Calculations on an H atom (neighbours Zn at 1.66 Å (which has 3 O), In at 1.97 Å (4 O); nearest O at 2.55 and 2.59 Å) at an O vacancy holding one H (charge 0; as H on metal; the missing O was bonded to 1 Ga and 2 Zn; nearest metals Ga at 1.7 Å, Zn at 1.8 Å, Zn at 1.8 Å, In at 3.1 Å and Zn at 3.5 Å) in InGaZnO₄ in a low-density amorphous state at 5.24 g/cm³ with LAK on r2SCAN geometries (remark: not checked against measurements; a learned potential made the glass; it may ionize in a larger cell; this form is never the stable one in HSE06) yield a ¹H Fermi contact hyperfine coupling of 95 MHz, a principal ¹H hyperfine coupling constant of least magnitude of 88.0 MHz, an intermediate-magnitude principal value of the ¹H hyperfine tensor of 89.0 MHz and a ¹H hyperfine coupling tensor principal component (largest in magnitude) of 108 MHz.